When the etch step *IrF3 + *F → IrF4(g) (the Ir is an adatom, and takes F from the terrace) on Ir(111) bearing 3.9 terrace F per nm² (simulation cell with a 1.02 nm² cross-section parallel to the surface) is calculated with RPBE//r2SCAN+rVV10 (remark: not checked against measurements; the open-shell product is less sure), the energy change of reaction through to fully separated products is 1.35 eV, the energy to desorb the gaseous product is 0.73 eV and the ΔE_des of the volatile product from its most stable adsorbed configuration located is 0.83 eV.
We ran r2SCAN+rVV10 on the reaction [C6H6N]* + Ru(PhEt)(Et-chd) → [C6H6N]Ru(PhEt)* + Et-chd (Ru(PhEt)(Et-chd) = (1-ethyl-1,4-cyclohexadiene)(ethylbenzene)ruthenium) at a full inhibitor layer of aniline (bound by aniline → C6H6N* + ½ H2; 1.9 per nm²), less one molecule per cell, on Ru (0001), bare (cell footprint 1.57 nm²) (remark: not checked against measurements; a spectator ligand has slipped on or left its metal) and found that its ΔE_rxn (separated reactants → adsorbed products) is -1.90 eV.
When the elementary step CoH(PF₂)(PF₃)* → CoH(PF₂)* + PF₃* on CoAl(110) with mixed Al/Co termination is calculated with r2SCAN+rVV10//rev-vdW-DF2 (remark: this method puts whole depositions too far uphill; the energy of spin polarization is rev-vdW-DF2's; the slab's lower magnetic state isn't used), the ΔEr (each adsorbed species calculated separately) is -0.05 eV.
When the reaction Si-N + HF → Si-F + H-N of one molecule with one Si-N bond in a-Si₄O₅N₂ (one representative 1.71 Å bond, attacked Si coordinated by 1 O and 3 N, leaving N by 3 Si at 113° and 119° to that bond) is calculated with r2SCAN on r2SCAN+rVV10 geometries (remark: the same calculation in r2SCAN+rVV10 missed its lab check on reaction energies; a learned potential made the glass; the attacked bond doesn't fully break), the reaction energy relative to the gas-phase molecule and the pristine glass (negative = exothermic) is 0.46 eV.
When the reaction Al(N(CH3)2)(Cp)* → Al(N(CH3)2)* + (Cp)* on Al-terminated γ-TiAl(110) is calculated with rev-vdW-DF2 (remark: this method puts whole depositions too far uphill), the ΔEr (each adsorbed species calculated separately) is 0.69 eV.
We ran rev-vdW-DF2//r2SCAN+rVV10 on the reaction O-H* + WF6 → O-WF5* + HF on model native oxide of Cu: Cu₂O(100), bridging OH coverage 5.6 per nm² (cell footprint 1.43 nm²) (remark: not checked against measurements) and found that its ΔE_rxn (separated reactants → adsorbed products) is -1.20 eV, its reaction energy including product desorption, relative to the separated reactants is -0.68 eV and its ΔE_des (gaseous product) is 0.52 eV.
When the elementary step Al(C₂H₅)₂I* → Al(C₂H₅)I* + C₂H₅* on Al₃Sc(111) with mixed Al/Sc termination is calculated with RPBE//rev-vdW-DF2 (remark: this method puts whole depositions too far uphill; an adsorbate has partly split), the ΔEr (each adsorbed species calculated separately) is 0.02 eV.
When the reaction O-H* + HfCp2Cl2 → O-Hf(C5H5)Cl2* + CpH (HfCp2Cl2 = dichlorobis(cyclopentadienyl)hafnium) at a full inhibitor layer of (dimethylamino)trimethylsilane (bound by SiMe3(NMe2) + H* → SiC3H9* + C2H7N; 2.5 per nm²) on a-HfO₂ with a surface OH coverage of 6.7 per nm² (cell footprint 1.19 nm²) is calculated with HSE06-D3(BJ)//r2SCAN+rVV10 (remark: not checked against measurements; one patch of a glass that a learned potential made; other bonds change too), the ΔE_rxn (separated reactants → adsorbed products) is 1.25 eV and the reaction energy including product desorption, relative to the separated reactants is 0.89 eV.
We ran r2SCAN+rVV10 on the reaction Ru(EtCp)2 → C14H17Ru* + H* (by C-H scission; Ru(EtCp)2 = bis(ethylcyclopentadienyl)ruthenium) at a full inhibitor layer of HCOOH (bound by HCOOH → CHO2* + ½ H2; 6.7 per nm²) on Cu (111), bare (cell footprint 1.48 nm²) (remark: not checked against measurements; the inhibitors move aside, over an unknown barrier) and found that its ΔE_rxn (separated reactants → adsorbed products) is 0.66 eV.
We ran rev-vdW-DF2 on Co–ring bond cleavage in adsorbed Co(cyclo[CCHCHCHCH]) on Co(0001), giving Co* and cyclo[CCHCHCHCH]* (remark: this method puts whole depositions too far uphill) and found that its ΔEr (each adsorbed species calculated separately) is 0.63 eV.
When the reaction HfI4 → HfI4* (between the inhibitors) at a full inhibitor layer of (dimethylamino)trimethylsilane (bound by SiMe3(NMe2) → SiC5H14N* + ½ H2; 2.0 per nm²) on W (110), bare (cell footprint 1.48 nm²) is calculated with optB88-vdW//r2SCAN+rVV10 (remark: not checked against measurements; other bonds change too; the inhibitors move aside, over an unknown barrier), the ΔE_rxn (separated reactants → adsorbed products) is -2.33 eV.
When the dissociation of C₂H₅* into C₂H₄* and H* on N-terminated ε-TaN(101̄1) is calculated with r2SCAN+rVV10//rev-vdW-DF2 (remark: not checked against measurements), the ΔEr (each adsorbed species calculated separately) is -0.86 eV.
We ran optB88-vdW//rev-vdW-DF2 on CH₃CH₂CH₂C(a) → CH₃CH₂CHC(a) + H(a) on the Mo(110) facet (remark: not checked against measurements) and found that its ΔEr (each adsorbed species calculated separately) is -0.15 eV.
When the reaction Si-O + H2O → Si-OH + H-O of one molecule with one Si-O bond in densified glassy SiO₂ (site selected as typical, Si–O distance 1.63 Å, first shell of 4 O for the attacked Si and 2 Si for the leaving O, Si–O–Si = 131°) is calculated with PBE0-D3(BJ) on r2SCAN+rVV10 geometries (remark: the same calculation in r2SCAN+rVV10 missed its lab check on reaction energies; the glass is a bond-switching model; the attacked bond doesn't fully break), the reaction energy relative to the gas-phase molecule and the pristine glass (negative = exothermic) is 0.80 eV.
We ran RPBE//rev-vdW-DF2 on the elementary step CH₃NC(CH₂)NCH₂* + * → CH₃NC(CH₂)N* + CH₂* on Si-terminated NiSi₂(111) (remark: not checked against measurements) and found that its ΔEr (each adsorbed species calculated separately) is 0.20 eV.
We ran RPBE//rev-vdW-DF2 on the reaction Co(acac)2* → Co(acac)* + acac* on Si-terminated CoSi2(111) (acac: acetylacetonate) (remark: this method puts whole depositions too far uphill) and found that its ΔEr (each adsorbed species calculated separately) is -1.41 eV.
When the etch step H(g) → H (on the site's own Si), with the surface's Ge-Si parted (the first reaction of H• near the Si-Si dimer bond of (*Ge)2(*SiH)SiH; Ge in place of two of the site's Si neighbours) on Si(100)-(2×1) surface with every surface dimer terminated by one H per atom (simulation cell with a 1.18 nm² cross-section parallel to the surface) is calculated with HSE06-D3(BJ)//r2SCAN+rVV10 with a ωB97M-V cluster correction (remark: not checked against measurements), the ΔE from the separated reactants to the product is -1.18 eV.
When the reaction CH3CH2CHC* → CH3CHCHC* + H* on N/Ti-terminated TiN(100) is calculated with r2SCAN+rVV10//rev-vdW-DF2 (remark: not checked against measurements), the ΔEr (each adsorbed species calculated separately) is 0.70 eV.
When scission of SiH₂I* into SiHI* and H* on the (011) face of PtSi terminated by Si (axes b < a < c) is calculated with rev-vdW-DF2 (remark: not checked against measurements), the ΔEr (each adsorbed species calculated separately) is -0.32 eV.
When the elementary step RhCl₃* + H* → RhCl₂* + HCl* on Rh(111) is calculated with RPBE//rev-vdW-DF2 (remark: this method puts whole depositions too far uphill), the ΔEr (each adsorbed species calculated separately) is 1.02 eV.
When the reaction O-H* + HfCp(NMe2)3 → O-Hf(C5H5)(NMe2)2* + HNMe2 (HfCp(NMe2)3 = (cyclopentadienyl)tris(dimethylamido)hafnium) on β-Si₃N₄(0001) surface terminated with 6.0 OH nm⁻² and 6.0 NH nm⁻² (cell footprint 1.50 nm²) is calculated with r2SCAN+rVV10 (remark: not checked against measurements; the slab has a lower form), the reaction energy including product desorption, relative to the separated reactants is -1.55 eV.
When the reaction N(CH3)2* + NH3* → HN(CH3)2* + NH2* on Mo/N-terminated β-Mo2N(001) is calculated with RPBE//rev-vdW-DF2 (remark: not checked against measurements; the program warned about an electronic state), the ΔEr (each adsorbed species calculated separately) is -0.23 eV.
When the reaction O-H* + Si3H8 → O-SiH(SiH3)2* + H2 on a-Al₂O₃ with a surface OH coverage of 7.2 per nm² (cell footprint 1.11 nm²) is calculated with r2SCAN+rVV10 (remark: not checked against measurements; one patch of a glass that a learned potential made; other bonds change too; the slab has a lower form), the ΔE_rxn (separated reactants → adsorbed products) is -0.79 eV, the reaction energy including product desorption, relative to the separated reactants is -0.66 eV and the ΔE_des (gaseous product) is 0.13 eV.
We ran r2SCAN on r2SCAN+rVV10 geometries on the reaction Si-CH3 + NH3 → Si-NH2 + CH4 of one molecule with one Si-CH3 bond in low-k organosilicate glass (SiCOH) with a 1:3 CH3:Si ratio (Si₃₀C₁₀O₅₅H₃₀ supercell) (site selected as typical, Si–C distance 1.83 Å, first shell of 3 O and 1 C for the attacked Si, 3 H and 1 Si for the leaving C, Si–C–neighbor angles 108°, 112°, 113°) (remark: the same calculation in r2SCAN+rVV10 missed its lab check on reaction energies; the glass is a bond-switching model) and found that its net reaction energy (zero at infinitely separated molecule and glass, byproduct evolved as free gas, exothermic negative) is -0.69 eV.
We ran RPBE//rev-vdW-DF2 on SiClI(a) → SiI(a) + Cl(a) on the Si-terminated (101̄2) face of NbSi₂ (remark: not checked against measurements; a pose with a barely broken bond is lower) and found that its ΔEr (each adsorbed species calculated separately) is -0.80 eV.
When WOI* → WI* + O* on the Si-terminated tetragonal WSi₂(112) surface is calculated with optB88-vdW//rev-vdW-DF2 (remark: this method puts whole depositions too far uphill; the surface itself rearranges), the ΔEr (each adsorbed species calculated separately) is 0.05 eV.
We ran rev-vdW-DF2 on the reaction EtCpH* → (EtCp)* + H* on Ru/Si-terminated CsCl-type RuSi(110) (EtCpH: 1-ethylcyclopentadiene) (remark: not checked against measurements) and found that its ΔEr (each adsorbed species calculated separately) is 0.17 eV.